{"compound": "BaSrCd2Cr4O16", "space_group": "P-4m2", "method": "GGA-PBEsol", "remark": "doubtful: the cell and its end members may not have kept one structure", "energy of mixing from SrCdCr2O8 and BaCdCr2O8 in the I-4m2 structure [meV/atom]": 3.396}